Simulation summary

| Crystal | Space group | System | Method | Remark | Result |
|---|---|---|---|---|---|
| ScHfIrCo | F-43m | neutral Ir-on-Hf antisite, 32-atom cell, from the pure elements | DFT-PBEsol | - | energy of formation 1.80 eV |
| Nb$_{11}$Mo | Cmmm, no. 65 | (010) surface, 6.9 Å film | DFT-r2SCAN | - | work function Φ 4.66 eV |
| Ba$_2$ZnBi$_2$ | C2/c, no. 15 | Sn$_{\mathrm{Bi}}$ defect, 1 in 12 | DFT-r2SCAN | doubtful | substitution energy 1.02 eV |
| TiNb | Pm$\bar{3}$m, no. 221 | (110) surface, 13.7 Å film | DFT-HSE06 | - | work function Φ 4.65 eV |
| SrMgAu$_2$Ga$_2$ | P$\bar{3}$m1, no. 164 | - | DFT-r2SCAN | - | ΔE$_f$ -0.64 eV/atom |
| Pt5Se9Te | P1 | neutral Pt-on-Se antisite (site 7 of 9), 30-atom cell | r²SCAN+rVV10 | - | mean density of states in a window of roughly ±0.4 eV centred on E$_F$ 0.193 states/eV per atom |
| Sr$_5$Ag$_3$ | Fmmm, no. 69 | - | DFT-r2SCAN | - | unit cell dimension a 11.91 Å; lattice parameter b 11.96 Å; c-axis length 16.08 Å |
| HfV$_8$Mo$_3$ | P3m1, no. 156 | Ta$_{\mathrm{V}}$ defect (site 4 of 4), 1 in 24 | DFT-PBEsol | - | mean density of states in a window of roughly ±0.4 eV centred on E$_F$ 0.836 states/eV per atom |